At the r2SCAN level, Al-doped layered hexagonal Ga$_{0.75}$Sc$_{0.25}$N (8.33% of cation sites, layers held flat) (stress-free, one quasi-random Ga32Sc12Al4N48 cell) (remark: the same calculation in HSE06 missed its lab check) shows a calculated band gap (counting any defect levels) of 2.1 eV.
At the PBE0-D3(BJ)//ωB97X-D3(BJ) level, the gas-phase dissociative electron attachment e⁻ + 1,4-C6H4(NH2)2 → C6H6N⁻ (SMILES Nc1cc[c]cc1) + NH2 (parent molecule: 1,4-diaminobenzene) (remark: not checked against measurements) shows a 0 K thermochemical threshold energy of 3.55 eV.